DFT results

With r2SCAN+U, we obtain for the nickel cobalt fluoride NiCoF6 (P-31c, No. 163) a cell volume per atom of 10.6 Å³/atom.
With r2SCAN, we obtain for VCl2F (Fddd) a D_calc of 2.67 g/cm³ and a cohesive energy of 4.19 eV/atom.